Computed values

CuPt-ordered InP0.5As0.5 in R3m, +1% uniaxial strain along [0001] by HSE03 → computed direct gap Eg,dir 0.616 eV
orthorhombic O6 Pb2 Ti1 Zr1 in Pmm2, +1.5% uniaxial strain along [100] by PBE → computed direct gap Eg,dir 2.248 eV
TaAs in P-6m2, +3% biaxial strain in the (0001) plane by PET-MAD-S 1.6 (machine-learned potential) → lowest q = 0 optical phonon frequency ν_opt (minus sign if imaginary) 230.6 cm-1
trigonal Co1 F6 Mg1 Sr1 in P-31c by PBE+U → unit-cell parameter a 5.360 Å, unit-cell parameter c 10.46 Å
Ga2PAs in P-4m2, +2.25% shear strain between [110] and [001] by PBE → lowest q = 0 optical phonon frequency ν_opt (minus sign if imaginary) 69.98 cm-1
CuInBi in I4mm by rev-vdW-DF2 → formation energy 0.16 eV/atom
Se in Pbam by r2SCAN+D3(BJ) → density of electronic states g(E) within roughly 0.2 eV on either side of the Fermi level 0.474 states/eV per atom
LuPtSn in P-62m by PBE → mean atomic volume 21.3 A^3/atom
orthorhombic Cu1 K1 S4 Y2 in Cmcm, +0.5% biaxial strain in the (001) plane by PBE (remark: doubtful: the differences between the cells may be largely numerical noise or rounding) → hole conductivity effective mass (directional harmonic mean) 0.651 mₑ
tetragonal ordered Na0.5Li0.5H in P4/mmm, +1% biaxial strain in the (001) plane by GW (G0W0 from PBE) → computed direct gap Eg,dir 5.973 eV
tetragonal Fe1 Mn1 Ni6 in P4/mmm, -0.5% biaxial strain in the (001) plane by PBE → mean atomic volume 11.4 A^3/atom
orthorhombic Co1 Fe2 Pt1 in Pmmm by WC → total magnetic moment per atom 1.84 μB per atom